First-principles data

a (112̄0)-oriented AlBaHSn surface (space group P3m1) (6.9 Å thin film) was studied in r²SCAN, where its ionization potential equals 3.9 eV.

Within r²SCAN, the (100) surface of ThCrS3 (space group Pnma) (3.5 Å film) (remark: not the ground state) is found to have an ionization potential of 5.6 eV.

Within vdW-DF3-opt2, the (11-20) surface of Rb2LiCoCl6 (space group P-3m1) (13.7 Å film) is found to have an ionization potential of 6.0 eV.

A 2D form of Hf₄S₇Se was studied in SCAN+rVV10, where its ionization potential equals 6.4 eV.

Within HSE06, a (112̄0)-oriented LiNaO₂ surface (space group P6₃/mmc) (4.9 Å thin film) is found to have an ionization potential of 4.5 eV.

Within HSE06, a (111)-oriented Cs₂I₆Po surface (space group Fm3̄m) (13.5 Å thin film) is found to have an ionization potential of 6.5 eV.

The (001) surface of MgS2 (space group Pa-3) (6.1 Å film) was studied in HSE06, where its ionization potential equals 6.3 eV.

A 2D form of ScSe₃Si (space group R3̄) (layer number N = 1) was studied in r²SCAN, where its ionization potential equals 6.5 eV.

Within HSE06, a (100) slab of actinium oxybromide (AcOBr) (space group P4/nmm) (6.4 Å thin film) is found to have an ionization potential of 5.8 eV.

a (010)-oriented AlAsCa₂Ge surface (space group P2₁/m) (8.5 Å thin film) was studied in HSEsol, where its ionization potential equals 3.8 eV.

Within HSE06, a (010)-oriented Li₂NbO₃ surface (space group C2/m) (8.8 Å thin film) is found to have an ionization potential of 4.8 eV.

Within r²SCAN, a (100)-oriented AsBa₂GaSn surface (space group P2₁/m) (22.6 Å thin film) is found to have an ionization potential of 2.9 eV.